Calculated properties

Crystal, Space group, Theory, Average nearest-neighbor distance [angstrom], Cell parameter a [angstrom], Unit-cell parameter b [angstrom], c-axis lattice parameter [angstrom], Lattice angle β of the conventional cell [°], First-shell ⟨d⟩ at the Br site [angstrom]
AgAuBr5, C2/m, DFT-r2SCAN, 2.488, 12.36, 5.186, 7.829, 111.4, 2.496